Au incorporated on the In sublattice ($\mathrm{Au_{In}}$) in bixbyite In$_2$O$_3$ in Ia$\bar{3}$, no. 206 (charge +1, spin 1/2, on the In site with 6 O at a mean 2.18 Å, about Ci symmetry, nucleus: Au with 6 O at 2.03 to 2.27 Å, part of the defect and with the most spin) was studied in DD-PBE0 on HSE06 geometries (remark: this charge is never the stable one), where its spin density integrated over the atom's Voronoi cell equals 0.380 electrons.
A Mg–H defect pair ($\mathrm{Mg_{In}}$–$\mathrm{H_{i}}$) in cubic InP in F$\bar{4}$3m, no. 216 (charge 0, atom: P with 1 H at 1.41 Å and 3 In at 2.58 Å, 1.4 Å from the defect) was studied in PBEsol ΔSCF on r²SCAN geometries (remark: such values missed their lab check, which had only other elements; one k-point can split like atoms by about 0.3 eV), where its ΔE$_B$(P 2p) relative to the perfect crystal equals 0.69 eV.
A Mn–vacancy defect pair ($\mathrm{Mn_{Ga}}$–$\mathrm{v_{Ga}}$) in wurtzite GaN (charge +2, spin 5/2, about Cs symmetry, nucleus: N with 3 Ga at 1.93 Å, 3.89 Å from the atom with the most spin, mean of 2 alike) was studied in DD-PBE0 on HSE06 geometries (remark: a state with opposed spins is lower; the ground state is unsure), where its isotropic ¹⁴N hfcc equals 6.34 MHz, its ¹⁴N anisotropic hyperfine constant b (A∥ = a + 2b) equals 7.76 MHz, its C$_Q$(¹⁴N) equals 4.43 MHz and its spin density integrated over the atom's Voronoi cell equals 0.867 electrons.
Within r²SCAN+rVV10//rev-vdW-DF2, SiH$_2$Cl coadsorbed with a pre-existing C$_6$H$_6$ adlayer (1.7 per nm²) on Si-terminated C54-TiSi$_2$(111) (1.82 nm² cell) (remark: the same calculation in rev-vdW-DF2 missed its lab check on clean surfaces) is found to have a formation energy referenced to gas-phase SiH$_4$, HCl and H$_2$ of -1.54 eV.
the reaction Hf(CH3O)(MeCp)2(CH3)(g) + 2 SiH2I2(g) → HfSi(s) + 2 cyclo[C(CH2)CHCHCHCH](g) + SiI4(g) + HCHO(g) + 3 H2(g) + CH4(g) was studied in rev-vdW-DF2 (remark: this method missed its lab check, putting depositions too far uphill), where its E$_{elec}$(products) − E$_{elec}$(reactants) equals 4.91 eV, its Gibbs reaction energy at 200 °C, all gases at 1 bar each equals 1.38 eV, its Gibbs reaction energy at 300 °C, all gases at 1 bar each equals 0.75 eV and its Gibbs reaction energy at 400 °C, all gases at 1 bar each equals 0.13 eV.
Within HISS, a Cl–vacancy defect pair ($\mathrm{Cl_{C}}$–$\mathrm{v_{Si}}$) in 4H-SiC (on the hexagonal site of C and the quasi-cubic site of Si, net spin 2 μB at charge +1 and 1 μB at charge 0) (remark: the spin is unsure; this method missed its lab check) is found to have an E(+/0) - E$_{VBM}$ of 1.84 eV and an E$_{CBM}$ - E(+/0) of 1.84 eV.
bulkward diffusion of F at tetragonal-phase MoSi$_2$(110) (Mo/Si termination) (1.9 F atoms/nm², from its most stable site on the surface to that 2.15 to 4.3 Å deep) was studied in r²SCAN+rVV10 + harmonic transition-state theory on rescaled rev-vdW-DF2 geometries and vibrations (remark: not checked against measurements; rough, as the saddle is mainly a motion of other atoms; the saddle leads to a state with a displaced host atom), where its lg(k/s⁻¹) at 200 °C equals -51.1, its lg(k/s⁻¹) at 300 °C equals -40.2 and its lg(k/s⁻¹) at 400 °C equals -32.5.
Within HSE06 on r²SCAN geometries, an O atom (bonded to 1 In and 3 Zn; 3.18 Å from the defect) at interstitial H (charge -1; as a hydroxyl; nearest metals Zn at 2.4 Å, In at 2.8 Å, In at 2.9 Å, In at 3.0 Å and In at 3.1 Å) in amorphous ternary oxide containing indium and zinc in a mole ratio of 2 to 1 (remark: such values missed their lab check; a learned potential made the glass; metals trap two of the electrons, and in HSE06 such forms are almost never as stable as charge +1) is found to have a nuclear quadrupole coupling constant C_Q of ¹⁷O of 2.11 MHz.
Within HISS, F-decorated O vacancy near the interface of amorphous La$_2$O$_3$ on amorphous SiO$_2$ (0.3 Å into the amorphous SiO2 from interface 1) (remark: one site in one model; includes a wider rearrangement of the stack; its depth differs with its charge; not checked against measurements) is found to have an energy gain on capture of a free F atom (positive if bound), Fermi level at the a-La$_2$O$_3$ conduction band minimum of 6.67 eV.
Within ωB97M-V/SMD//B3LYP-D4, the aqueous cleavage of the Si-Si bond of Si(OH)F-Si on an edge of a ten-atom silicon cage capped with H, as on a (100) face (a cluster model of silicon), by water (helped by H$_3$PO$_4$) (3 further explicit waters, etchant at 1 mol/L, associative path) (remark: this method missed its lab check; the change with temperature is unreliable) is found to have an overall free-energy barrier ΔG‡ (80 °C, largest climb from the reactants or any earlier minimum) of 95.3 kJ mol⁻¹, a log₁₀(k$_{TST}$/s⁻¹) per bond (80 °C, [etchant] = 1 M) of -1.2, an overall free-energy barrier ΔG‡ (160 °C, largest climb from the reactants or any earlier minimum) of 113.7 kJ mol⁻¹ and a log₁₀(k$_{TST}$/s⁻¹) per bond (160 °C, [etchant] = 1 M) of -0.8.
Within DFT-r2SCAN, an O atom (bonded to 3 In and 1 Ga; to 2 In and 1 Ga without the defect; 2.68 Å from the defect) at interstitial H (charge -1; as H on metal; nearest metals Ga at 1.5 Å, In at 2.3 Å, Ga at 3.2 Å, In at 3.3 Å and Ga at 3.3 Å) in amorphous ternary oxide containing indium and gallium in a mole ratio of 1 to 1 (remark: not checked against measurements; a learned potential made the glass; usually not the lowest form at this charge; without the cell's charged background, about 0.2 eV higher per unit of positive charge; with the core hole its sign may differ) is found to have an O 1s XPS binding energy shift (initial-state approximation) referenced to the mean of all O sites in the defect-free film of 0.11 eV and an initial-state ΔBE(O 1s) vs. the same atom without the defect of 0.38 eV.
the gas-phase dissociative ionization e⁻ + AsMe2(OSiMe3) → AsMe2 + OSiMe3⁺ (rearranged) + 2 e⁻ was studied in CCSD(T)//ωB97X-D3(BJ) (remark: not checked against measurements), where its 0 K thermochemical threshold energy equals 9.88 eV.